{"compound": "orthorhombic LiLa4NiO8", "space_group": "Cmmm", "method": "r2SCAN+U", "vibrational free energy (50 K) [meV/atom]": 55, "vibrational free energy (100 K) [meV/atom]": 53, "vibrational free energy (200 K) [meV/atom]": 41, "vibrational free energy (298 K) [meV/atom]": 21, "vibrational free energy (600 K) [meV/atom]": -80, "vibrational free energy (1000 K) [meV/atom]": -270}
{"compound": "MnP-type PdGe", "method": "r²SCAN", "vibrational free energy (50 K) [meV/atom]": 27, "vibrational free energy (100 K) [meV/atom]": 22, "vibrational free energy (200 K) [meV/atom]": 2, "vibrational free energy (298 K) [meV/atom]": -31, "vibrational free energy (600 K) [meV/atom]": -173, "vibrational free energy (1000 K) [meV/atom]": -421}
{"compound": "tetragonal CaAgInF6", "space_group": "P42nm", "method": "r²SCAN", "vibrational free energy (50 K) [meV/atom]": 42, "vibrational free energy (100 K) [meV/atom]": 38, "vibrational free energy (200 K) [meV/atom]": 20, "vibrational free energy (298 K) [meV/atom]": -6, "vibrational free energy (600 K) [meV/atom]": -129, "vibrational free energy (1000 K) [meV/atom]": -350}
{"compound": "CaMn2Bi2", "space_group": "P-3m1", "method": "r2SCAN+rVV10", "vibrational free energy (50 K) [meV/atom]": 21, "vibrational free energy (100 K) [meV/atom]": 14, "vibrational free energy (200 K) [meV/atom]": -13, "vibrational free energy (298 K) [meV/atom]": -52, "vibrational free energy (600 K) [meV/atom]": -215, "vibrational free energy (1000 K) [meV/atom]": -491}
{"compound": "monoclinic Na2LiIrO4", "space_group": "P2/m", "method": "r²SCAN", "vibrational free energy (50 K) [meV/atom]": 64, "vibrational free energy (100 K) [meV/atom]": 63, "vibrational free energy (200 K) [meV/atom]": 55, "vibrational free energy (298 K) [meV/atom]": 39, "vibrational free energy (600 K) [meV/atom]": -45, "vibrational free energy (1000 K) [meV/atom]": -213}
{"compound": "tetragonal K4Re2OCl10", "space_group": "I4/mmm", "method": "r2SCAN+rVV10", "vibrational free energy (50 K) [meV/atom]": 32, "vibrational free energy (100 K) [meV/atom]": 27, "vibrational free energy (200 K) [meV/atom]": 5, "vibrational free energy (298 K) [meV/atom]": -27, "vibrational free energy (600 K) [meV/atom]": -169, "vibrational free energy (1000 K) [meV/atom]": -416}
{"compound": "cubic Cs3P6N11", "space_group": "P4132", "method": "r²SCAN", "vibrational free energy (50 K) [meV/atom]": 101, "vibrational free energy (100 K) [meV/atom]": 99, "vibrational free energy (200 K) [meV/atom]": 90, "vibrational free energy (298 K) [meV/atom]": 76, "vibrational free energy (600 K) [meV/atom]": 4, "vibrational free energy (1000 K) [meV/atom]": -141}
{"compound": "G-phase Zr6Ni16Ge7", "method": "r²SCAN", "vibrational free energy (50 K) [meV/atom]": 34, "vibrational free energy (100 K) [meV/atom]": 32, "vibrational free energy (200 K) [meV/atom]": 17, "vibrational free energy (298 K) [meV/atom]": -9, "vibrational free energy (600 K) [meV/atom]": -132, "vibrational free energy (1000 K) [meV/atom]": -353}
{"compound": "cubic Cu3MgScSe4", "space_group": "P-43m", "method": "r²SCAN", "vibrational free energy (50 K) [meV/atom]": 28, "vibrational free energy (100 K) [meV/atom]": 23, "vibrational free energy (200 K) [meV/atom]": 1, "vibrational free energy (298 K) [meV/atom]": -33, "vibrational free energy (600 K) [meV/atom]": -178, "vibrational free energy (1000 K) [meV/atom]": -430}
{"compound": "monoclinic BaSeO4", "space_group": "P21/c", "method": "r²SCAN", "vibrational free energy (50 K) [meV/atom]": 66, "vibrational free energy (100 K) [meV/atom]": 63, "vibrational free energy (200 K) [meV/atom]": 48, "vibrational free energy (298 K) [meV/atom]": 26, "vibrational free energy (600 K) [meV/atom]": -77, "vibrational free energy (1000 K) [meV/atom]": -269}
{"compound": "cubic Fe15Co", "space_group": "Pm-3m", "method": "r²SCAN", "vibrational free energy (50 K) [meV/atom]": 41, "vibrational free energy (100 K) [meV/atom]": 39, "vibrational free energy (200 K) [meV/atom]": 27, "vibrational free energy (298 K) [meV/atom]": 5, "vibrational free energy (600 K) [meV/atom]": -104, "vibrational free energy (1000 K) [meV/atom]": -308}
{"compound": "rhombohedral Ba3Er4O9", "space_group": "R32", "method": "r²SCAN", "vibrational free energy (50 K) [meV/atom]": 46, "vibrational free energy (100 K) [meV/atom]": 43, "vibrational free energy (200 K) [meV/atom]": 27, "vibrational free energy (298 K) [meV/atom]": 1, "vibrational free energy (600 K) [meV/atom]": -116, "vibrational free energy (1000 K) [meV/atom]": -329}
{"compound": "WAl12", "space_group": "Im-3", "method": "r²SCAN", "vibrational free energy (50 K) [meV/atom]": 44, "vibrational free energy (100 K) [meV/atom]": 42, "vibrational free energy (200 K) [meV/atom]": 31, "vibrational free energy (298 K) [meV/atom]": 10, "vibrational free energy (600 K) [meV/atom]": -96, "vibrational free energy (1000 K) [meV/atom]": -294}
{"compound": "triclinic Sc2V2O7", "space_group": "P-1", "method": "r2SCAN+U", "vibrational free energy (50 K) [meV/atom]": 70, "vibrational free energy (100 K) [meV/atom]": 69, "vibrational free energy (200 K) [meV/atom]": 62, "vibrational free energy (298 K) [meV/atom]": 47, "vibrational free energy (600 K) [meV/atom]": -33, "vibrational free energy (1000 K) [meV/atom]": -194}
{"compound": "trigonal LaHfNbO6", "space_group": "P-31c", "method": "r²SCAN", "vibrational free energy (50 K) [meV/atom]": 63, "vibrational free energy (100 K) [meV/atom]": 60, "vibrational free energy (200 K) [meV/atom]": 49, "vibrational free energy (298 K) [meV/atom]": 31, "vibrational free energy (600 K) [meV/atom]": -63, "vibrational free energy (1000 K) [meV/atom]": -243}
{"compound": "cubic CeCr2Al20", "space_group": "Fd-3m", "method": "r²SCAN", "vibrational free energy (50 K) [meV/atom]": 44, "vibrational free energy (100 K) [meV/atom]": 42, "vibrational free energy (200 K) [meV/atom]": 31, "vibrational free energy (298 K) [meV/atom]": 9, "vibrational free energy (600 K) [meV/atom]": -97, "vibrational free energy (1000 K) [meV/atom]": -296}
{"compound": "trigonal AgZnRhF6", "space_group": "P-31c", "method": "r²SCAN", "vibrational free energy (50 K) [meV/atom]": 48, "vibrational free energy (100 K) [meV/atom]": 45, "vibrational free energy (200 K) [meV/atom]": 30, "vibrational free energy (298 K) [meV/atom]": 7, "vibrational free energy (600 K) [meV/atom]": -105, "vibrational free energy (1000 K) [meV/atom]": -311}
{"compound": "cubic double perovskite Ba2YIrO6", "method": "r²SCAN", "vibrational free energy (50 K) [meV/atom]": 52, "vibrational free energy (100 K) [meV/atom]": 50, "vibrational free energy (200 K) [meV/atom]": 37, "vibrational free energy (298 K) [meV/atom]": 15, "vibrational free energy (600 K) [meV/atom]": -91, "vibrational free energy (1000 K) [meV/atom]": -288}
{"compound": "triclinic Pb3AlF9·H2O", "space_group": "P-1", "method": "r²SCAN", "vibrational free energy (50 K) [meV/atom]": 78, "vibrational free energy (100 K) [meV/atom]": 75, "vibrational free energy (200 K) [meV/atom]": 59, "vibrational free energy (298 K) [meV/atom]": 35, "vibrational free energy (600 K) [meV/atom]": -75, "vibrational free energy (1000 K) [meV/atom]": -275}
{"compound": "monoclinic Ca2Zn2P3", "space_group": "C2/m", "method": "r²SCAN", "vibrational free energy (50 K) [meV/atom]": 37, "vibrational free energy (100 K) [meV/atom]": 34, "vibrational free energy (200 K) [meV/atom]": 18, "vibrational free energy (298 K) [meV/atom]": -7, "vibrational free energy (600 K) [meV/atom]": -129, "vibrational free energy (1000 K) [meV/atom]": -348}
{"compound": "KMoO2(AsO4)", "space_group": "Pnma", "method": "r²SCAN", "vibrational free energy (50 K) [meV/atom]": 71, "vibrational free energy (100 K) [meV/atom]": 69, "vibrational free energy (200 K) [meV/atom]": 59, "vibrational free energy (298 K) [meV/atom]": 40, "vibrational free energy (600 K) [meV/atom]": -50, "vibrational free energy (1000 K) [meV/atom]": -225}
{"compound": "triclinic K2Zn(NH2)4", "space_group": "P-1", "method": "r²SCAN", "vibrational free energy (50 K) [meV/atom]": 184, "vibrational free energy (100 K) [meV/atom]": 182, "vibrational free energy (200 K) [meV/atom]": 173, "vibrational free energy (298 K) [meV/atom]": 158, "vibrational free energy (600 K) [meV/atom]": 84, "vibrational free energy (1000 K) [meV/atom]": -56}
{"compound": "trigonal SrMgCoF6", "space_group": "P-31c", "method": "r2SCAN+U", "vibrational free energy (50 K) [meV/atom]": 49, "vibrational free energy (100 K) [meV/atom]": 47, "vibrational free energy (200 K) [meV/atom]": 34, "vibrational free energy (298 K) [meV/atom]": 13, "vibrational free energy (600 K) [meV/atom]": -92, "vibrational free energy (1000 K) [meV/atom]": -289}
{"compound": "hexagonal Na3Ca3AlSb4", "space_group": "P63mc", "method": "r2SCAN+rVV10", "vibrational free energy (50 K) [meV/atom]": 25, "vibrational free energy (100 K) [meV/atom]": 19, "vibrational free energy (200 K) [meV/atom]": -5, "vibrational free energy (298 K) [meV/atom]": -40, "vibrational free energy (600 K) [meV/atom]": -191, "vibrational free energy (1000 K) [meV/atom]": -451}
{"compound": "wurtz-stannite Cu2MnSiS4", "method": "r²SCAN", "vibrational free energy (50 K) [meV/atom]": 43, "vibrational free energy (100 K) [meV/atom]": 40, "vibrational free energy (200 K) [meV/atom]": 25, "vibrational free energy (298 K) [meV/atom]": 0.0, "vibrational free energy (600 K) [meV/atom]": -117, "vibrational free energy (1000 K) [meV/atom]": -331}
{"compound": "orthorhombic Rb2AgNbSe4", "space_group": "Fddd", "method": "r2SCAN+rVV10", "vibrational free energy (50 K) [meV/atom]": 21, "vibrational free energy (100 K) [meV/atom]": 13, "vibrational free energy (200 K) [meV/atom]": -17, "vibrational free energy (298 K) [meV/atom]": -59, "vibrational free energy (600 K) [meV/atom]": -229, "vibrational free energy (1000 K) [meV/atom]": -515}
{"compound": "triclinic MgCoGe2O6", "space_group": "P-1", "method": "r2SCAN+U", "vibrational free energy (50 K) [meV/atom]": 74, "vibrational free energy (100 K) [meV/atom]": 73, "vibrational free energy (200 K) [meV/atom]": 66, "vibrational free energy (298 K) [meV/atom]": 52, "vibrational free energy (600 K) [meV/atom]": -25, "vibrational free energy (1000 K) [meV/atom]": -182}
{"compound": "PtSnS", "space_group": "Pca21", "method": "r²SCAN", "vibrational free energy (50 K) [meV/atom]": 35, "vibrational free energy (100 K) [meV/atom]": 31, "vibrational free energy (200 K) [meV/atom]": 14, "vibrational free energy (298 K) [meV/atom]": -13, "vibrational free energy (600 K) [meV/atom]": -140, "vibrational free energy (1000 K) [meV/atom]": -368}
{"compound": "monoclinic C8H8K2O8Zn", "space_group": "C2/c", "method": "r2SCAN+rVV10", "vibrational free energy (50 K) [meV/atom]": 171, "vibrational free energy (100 K) [meV/atom]": 169, "vibrational free energy (200 K) [meV/atom]": 161, "vibrational free energy (298 K) [meV/atom]": 148, "vibrational free energy (600 K) [meV/atom]": 85, "vibrational free energy (1000 K) [meV/atom]": -40}
{"compound": "triclinic MgMnV(PO4)2F2", "space_group": "P-1", "method": "r2SCAN+U", "vibrational free energy (50 K) [meV/atom]": 84, "vibrational free energy (100 K) [meV/atom]": 83, "vibrational free energy (200 K) [meV/atom]": 76, "vibrational free energy (298 K) [meV/atom]": 62, "vibrational free energy (600 K) [meV/atom]": -13, "vibrational free energy (1000 K) [meV/atom]": -165}
{"compound": "orthorhombic Na2PdSe2", "space_group": "Cmc21", "method": "r²SCAN", "vibrational free energy (50 K) [meV/atom]": 25, "vibrational free energy (100 K) [meV/atom]": 20, "vibrational free energy (200 K) [meV/atom]": -2, "vibrational free energy (298 K) [meV/atom]": -36, "vibrational free energy (600 K) [meV/atom]": -184, "vibrational free energy (1000 K) [meV/atom]": -439}
{"compound": "cubic Sr2Pt3O9", "space_group": "I23", "method": "r²SCAN", "vibrational free energy (50 K) [meV/atom]": 66, "vibrational free energy (100 K) [meV/atom]": 64, "vibrational free energy (200 K) [meV/atom]": 54, "vibrational free energy (298 K) [meV/atom]": 37, "vibrational free energy (600 K) [meV/atom]": -52, "vibrational free energy (1000 K) [meV/atom]": -225}